Calculated properties

amorphous InGaZnO4 with a low mass density of 5.53 g cm⁻³, In atom (bonded to 6 O at 2.08 to 2.47 Å), defect-free, melt-quenched sample 1 / r2SCAN with semicore states (remark: such values missed their lab check, which had only other elements; a learned potential made the glass) / ¹¹⁵In quadrupole coupling C_Q (eQV_zz/h) 205 MHz